Simulation summary

crystal & symmetry & method & E$_{f}$ [eV per atom] \\
\hline
tantalum vanadium phosphide TaVP & Pnma & r²SCAN & -0.91 \\
intermetallic Ta$_{4}$FeGa & P4/mcc & r²SCAN & -0.16 \\
cesium neptunium plutonium selenide Cs$_{2}$NpPu$_{2}$Se$_{6}$ & C2/m & r2SCAN+rVV10 & -1.78 \\
silver aluminum telluride AgAl$_{5}$Te$_{8}$ & C2 & r2SCAN+rVV10 & -0.49 \\
sodium barium niobium sulfide NaBa$_{3}$NbS$_{6}$ & R$\bar{3}$c & r2SCAN+rVV10 & -1.95 \\
Ti5GaSb2 & I4/mcm & r²SCAN & -0.62 \\
intermetallic LaY$_{2}$Al & Amm2 & r²SCAN & -0.20 \\
PuAm6O12 & R-3 & r2SCAN+U & -3.35 \\
manganese iron chromium selenide MnFeCrSe$_{4}$ & P4$_{1}$22 & r²SCAN & -0.69 \\
intermetallic CuAu$_{2}$Zn$_{8}$ & C2/m & r²SCAN & -0.11 \\
SmMn4Co8 & I4/mmm & r²SCAN & 0.06 \\
cesium strontium dysprosium bromide CsSrDyBr$_{6}$ & P$\bar{3}$1c & r2SCAN+rVV10 & -2.20 \\
intermetallic Nb$_{12}$RuIn$_{3}$ & Pmmm & r²SCAN & -0.11 \\
scandium hafnium telluride ScHfTe$_{4}$ & P2/m & r2SCAN+rVV10 & -1.05 \\
lanthanum diselenide (LaSe$_{2}$) & P4bm & r2SCAN+rVV10 & -2.04 \\
strontium lanthanum silver telluride SrLaAgTe$_{3}$ & Pnma & r2SCAN+rVV10 & -1.49 \\
silver gold fluoride Ag$_{2}$AuF$_{6}$ & P2$_{1}$/c & r²SCAN & -1.24 \\
C13H9F4I2NOS & P21 & r2SCAN+rVV10 & -0.28 \\
intermetallic Ni$_{2}$RhPt$_{9}$ & P4/mmm & r²SCAN & -0.07 \\
sodium thallium gallium bromide Na$_{2}$TlGaBr$_{4}$ & P2/m & r2SCAN+rVV10 & -1.23 \\
intermetallic Ti$_{5}$VRh$_{6}$ & Immm & r²SCAN & -0.78 \\
potassium thulium bismuth telluride K$_{3}$Tm$_{2}$BiTe$_{6}$ & C2/m & r2SCAN+rVV10 & -1.33 \\
barium lanthanum iron oxide Ba$_{2}$LaFeO$_{6}$ & Fm$\bar{3}$m & r2SCAN+U & -2.64 \\
magnesium cobalt ruthenium germanide MgCoRuGe & F$\bar{4}$3m & r²SCAN & -0.11 \\